DFT results

LAK on r2SCAN geometries gives an O atom (bonded to 2 In, 1 Ga and 1 Zn; to 2 In and 1 Ga without the defect; 3.98 Å from the defect) at an O vacancy (charge +2; the missing O was bonded to 1 In, 1 Ga and 2 Zn; nearest metals Zn at 2.1 Å, Zn at 2.2 Å, Ga at 2.2 Å, In at 2.3 Å and Ga at 2.9 Å) in a-InGaZnO$_4$ obtained at a quenching rate of 3 K ps⁻¹ (remark: such values missed their lab check; a learned potential made the glass) an oxygen-17 quadrupolar coupling C_Q of 4.31 MHz.